r2SCAN+rVV10 gives terbium-doped HfO2 in the polar Pca2_1 phase, Tb on 18.8% of cation sites with compensating V_O on 4.69% of O sites (relaxed lattice parameters and positions (zero stress), one Hf26Tb6O61 SQS, no configurational averaging) (remark: not checked against measurements; the polar phase is strongly distorted) a mean high-frequency relative permittivity of 4.57.
r²SCAN gives Ca+Nb co-substituted HfO2 with the tetragonal P42/nmc structure (cation-site fractions: 6.25% Ca, 12.5% Nb) (relaxed lattice parameters and positions (zero stress), one Hf26Nb4Ca2O64 SQS, no configurational averaging) (remark: not checked against measurements; the tetragonal cell is distorted, and is tetragonal only on average; the cell is held, and may deform if free) a mean high-frequency relative permittivity of 4.76.
r²SCAN gives Sr+Nb co-substituted HfO2 with the tetragonal P42/nmc structure (cation-site fractions: 6.25% Sr, 12.5% Nb) (relaxed lattice parameters and positions (zero stress), one Hf26Nb4Sr2O64 SQS, no configurational averaging) (remark: not checked against measurements; the tetragonal cell is distorted, and is tetragonal only on average) a mean high-frequency relative permittivity of 4.75.
r²SCAN predicts that Gd,F-codoped t-HfO2 (P42/nmc) with 12.5% Gd on the cation sublattice and 6.25% F on the anion sublattice (relaxed lattice parameters and positions (zero stress), one Hf28Gd4O60F4 SQS, no configurational averaging) (remark: not checked against measurements; the tetragonal cell is distorted, and is tetragonal only on average) has a mean high-frequency relative permittivity of 4.53.
LDA gives polar orthorhombic (Pca21) HfO2 with Sc on 3.12% of the cation sites and V on 3.12% of the cation sites (stress-free, one quasi-random Hf30ScVO64 cell) (remark: not checked against measurements) a mean high-frequency relative permittivity of 5.35.
r2SCAN+rVV10 predicts that tetragonal (P42/nmc) Hf0.5Zr0.5O2 with Y on 6.25% of the cation sites and P on 6.25% of the cation sites (stress-free, one quasi-random Hf14Zr14Y2P2O64 cell) (remark: not checked against measurements; the tetragonal cell is distorted, and is tetragonal only on average) has a mean high-frequency relative permittivity of 4.71.
r2SCAN+rVV10 gives Mg-doped tetragonal (P42/nmc) HfO2 with Mg on 6.25% of cation sites and compensating vacancies on 3.12% of O sites (Hf30Mg2O62 SQS supercell, one configuration, matched to the polar phase's (001) plane at -2% biaxial strain, own lowest-energy orientation) (remark: not checked against measurements; the tetragonal cell is distorted, and is tetragonal only on average) a mean high-frequency relative permittivity of 4.62.
r²SCAN predicts that monoclinic P21/c HfO2 co-doped with Al (9.38%) and V (9.38%) on the cation sublattice (relaxed lattice parameters and positions (zero stress), one Hf26Al3V3O64 SQS, no configurational averaging) (remark: not checked against measurements) has a mean high-frequency relative permittivity of 4.74.